Simulation summary

## am-InGaZnO4, O atom (neighbours Ga at 1.86 Å (which has 4 O), In at 2.15 Å (6 O), In at 2.16 Å (5 O); 2.57 Å from the defect) at interstitial H (charge -1; as H on metal; nearest metals Zn at 1.7 Å, Ga at 1.7 Å, Ga at 3.1 Å, In at 3.4 Å and In at 3.4 Å)
LAK on r2SCAN geometries results
remark: such values missed their lab check; a learned potential made the glass; usually not the lowest form at this charge; includes a lasting rearrangement of the glass
NQCC C_Q for ¹⁷O: 3.60 MHz
EFG asymmetry parameter η: 0.44